Calculated properties

[HSE06+D3(BJ)] WMo2Se4Te2 (space group Cm): computed electronic band gap = 1.31 eV
[PBEsol] orthorhombic Sc6Au5Ga (space group No. 65): computed electronic band gap = 0.00 eV